First-principles data

## an O vacancy with added 2 H near the interface of monoclinic HfO2(001) on amorphous SiO2, 0.7 Å into the monoclinic HfO2 from interface 1
HISS results
remark: one site in one model; a metastable level in HSE06; the passivant doesn't stay bonded at the defect; its depth differs with its charge; the same calculation in HSE06 missed its lab check
(+3/+2) charge transition level above the VBM of monoclinic HfO₂: 1.74 eV